Crystal; Space group; Case; Theory; Remark; Top optical phonon [cm-1]
tetragonal PbCa4O5; #87; -; HSE06 hybrid DFT; without LO-TO splitting; 419
rhombohedral AlScPAs; #160; under biaxial strain of -1% in the (11-20) plane; DFT (PBEsol); without LO-TO splitting; 420
orthorhombic PtCoW; #44; uniaxially strained by -1% along [010]; DFT (PBEsol); without LO-TO splitting; 233
tetragonal Pb2SSe; #141; at 3 GPa; DFT (PBEsol); without LO-TO splitting; 194
CdHg3S2Te2; R3m; -; PET-MAD-S 1.6 (machine-learned potential); without LO-TO splitting; 265
tetragonal Al3Rh2Mn; #123; under biaxial strain of +0.75% in the (001) plane; r2SCAN meta-GGA; without LO-TO splitting; 395
orthorhombic MoScN3; #40; under biaxial strain of +4.5% in the (100) plane; MACE-MPA-0 (machine-learned potential); without LO-TO splitting; 773
NbB; Pnma; -; PET-OMAD-S (machine-learned potential); without LO-TO splitting; 610